Calculated properties

Calculations on SSeSn4Te2 (space group C2/m) (on the lattice of Ge4SSeTe2) with DFT-LDA yield a nearest-neighbor distance averaged over all atoms of 2.756 Å and a mean Sn-site bond distance (CN = 6) of 2.824 Å. Calculations on N2TiVW2 (space group C2221) (-3% biaxial strain in the (001) plane, other dimensions held) with r2SCAN meta-GGA yield a nearest-neighbor distance averaged over all atoms of 2.037 Å, a d_min(W–first shell) of 2.055 Å and a longest W bond length in the first coordination shell of 2.104 Å. With DFT (PBEsol), we obtain for HfZr2TiSi4 (space group Pm) (+2.4% biaxial strain in the (100) plane, other dimensions held) a nearest-neighbor distance averaged over all atoms of 2.592 Å, a d_min(Zr–first shell) of 2.707 Å and a longest Zr bond length in the first coordination shell of 2.956 Å. Calculations on an isolated sheet of GeSb2Se2Te2 (+2.25% uniaxial strain along a shortest lattice vector, other dimensions held) with DFT (PBEsol) yield a nearest-neighbor distance averaged over all atoms of 2.834 Å, a z_max − z_min of the atomic positions of 10.62 Å, a d_min(Se–first shell) of 2.620 Å and a longest Se bond length in the first coordination shell of 2.801 Å. With DFT (PBEsol), we obtain for GePt4Si3 (space group R3) (on the lattice of Ni4GeSi3) a nearest-neighbor distance averaged over all atoms of 2.329 Å and a mean Pt-site bond distance (CN = 13) of 2.613 Å. With DFT (PBE), we obtain for Ag2AuIn (space group Fm-3m) (on the lattice of Pd2AuIn) a nearest-neighbor distance averaged over all atoms of 2.816 Å and a mean Ag-site bond distance (CN = 8) of 2.816 Å. Calculations on an isolated sheet of BiFO2Sr with DFT (PBEsol) yield a nearest-neighbor distance averaged over all atoms of 2.256 Å, a z_max − z_min of the atomic positions of 9.157 Å, a unit cell dimension a of 3.539 Å and an average distance from the O site to its first coordination shell of 2.404 Å. Calculations on a sheet of VSe2 (+1% uniaxial strain along a shortest lattice vector) with DFT (PBEsol) (remark: not the ground state) yield a nearest-neighbor distance averaged over all atoms of 2.461 Å, a z_max − z_min of the atomic positions of 3.157 Å, a d_min(V–first shell) of 2.461 Å, a longest V bond length in the first coordination shell of 2.467 Å and an in-plane strain perpendicular to the loading direction of -0.133 %. Calculations on an isolated sheet of S5TeTi3 with DFT (PBE) yield a nearest-neighbor distance averaged over all atoms of 2.453 Å, a z_max − z_min of the atomic positions of 3.258 Å, a unit cell dimension a of 5.992 Å and a mean Ti-site bond distance (CN = 5) of 2.425 Å. Calculations on Co2NbNiSi2 (space group Pmn21) (on the lattice of VCo2NiSi2) with DFT (PBE) yield a nearest-neighbor distance averaged over all atoms of 2.307 Å and a mean Nb-site bond distance (CN = 12) of 2.656 Å. With DFT (PBEsol), we obtain for Al6CoPt3 (space group P3m1) (+2.4% biaxial strain in the (0001) plane, other dimensions held) a nearest-neighbor distance averaged over all atoms of 2.505 Å, a d_min(Co–first shell) of 2.418 Å and a longest Co bond length in the first coordination shell of 2.895 Å. Calculations on RhGe (space group Pm-3m) (+2.25% shear strain between [110] and [001]) with DFT (PBE) yield a nearest-neighbor distance averaged over all atoms of 2.641 Å, a d_min(Rh–first shell) of 2.641 Å and a longest Rh bond length in the first coordination shell of 2.698 Å. Calculations on orthorhombic tungsten diphosphide (+3.6% shear strain between [010] and [001]) with DFT (PBEsol) yield a nearest-neighbor distance averaged over all atoms of 2.262 Å, a d_min(W–first shell) of 2.450 Å and a longest W bond length in the first coordination shell of 2.515 Å. With DFT (PBE), we obtain for FNa2PrTe2 (space group Cmmm) (on the lattice of Na2ScTe2F) a nearest-neighbor distance averaged over all atoms of 2.645 Å and a mean Pr-site bond distance (CN = 2) of 2.191 Å. Calculations on CuNbO3 (space group R-3c) (-3.6% uniaxial strain along [1-100], other dimensions held) with DFT-LDA yield a nearest-neighbor distance averaged over all atoms of 1.901 Å, a d_min(O–first shell) of 1.881 Å and a longest O bond length in the first coordination shell of 1.975 Å. Calculations on CsO6Ti2Y (space group P4/mmm) (on the lattice of CsLaTi2O6) with DFT (PBE) yield a nearest-neighbor distance averaged over all atoms of 2.140 Å and a mean Y-site bond distance (CN = 12) of 2.685 Å. With r2SCAN+D3(BJ), we obtain for S2Se2SnTi (space group P3m1) (on the lattice of HfSnS2Se2) a nearest-neighbor distance averaged over all atoms of 2.569 Å and a mean Ti-site bond distance (CN = 6) of 2.544 Å. Calculations on CoCuGa3 (space group P3m1) (on the lattice of CoCuAl3) with DFT (PBE) yield a nearest-neighbor distance averaged over all atoms of 2.431 Å and an average distance from the Ga site to its first coordination shell of 2.714 Å. Calculations on C5Ta4Zr (space group R-3m) (+2.4% uniaxial strain along [0001], other dimensions held) with r2SCAN meta-GGA yield a nearest-neighbor distance averaged over all atoms of 2.259 Å, a d_min(Ta–first shell) of 2.241 Å and a longest Ta bond length in the first coordination shell of 2.268 Å. Calculations on GaHSnSr (space group P3m1) (on the lattice of SrGaGeH) with DFT (PBE) yield a nearest-neighbor distance averaged over all atoms of 2.127 Å and a mean Sn-site bond distance (CN = 3) of 2.581 Å. Calculations on ZrGeTe4 (space group Cmc21) (+1.5% shear strain between [100] and [001]) with r2SCAN+D3(BJ) yield a nearest-neighbor distance averaged over all atoms of 2.731 Å, a d_min(Ge–first shell) of 2.679 Å and a longest Ge bond length in the first coordination shell of 2.855 Å. With DFT (PBEsol), we obtain for CCa3Se (space group Pm-3m) (on the lattice of Ca3CTe) a nearest-neighbor distance averaged over all atoms of 2.685 Å and a mean Se-site bond distance (CN = 12) of 3.507 Å. With DFT (PBEsol), we obtain for Cd2SeTe (space group Cm) (+2% biaxial strain in the (001) plane, other dimensions held) a nearest-neighbor distance averaged over all atoms of 2.727 Å, a d_min(Te–first shell) of 2.810 Å and a longest Te bond length in the first coordination shell of 2.866 Å. Calculations on CCrTi (space group P3m1) (on the lattice of TiWC) with DFT (PBE) yield a nearest-neighbor distance averaged over all atoms of 2.063 Å and a mean Cr-site bond distance (CN = 3) of 2.019 Å.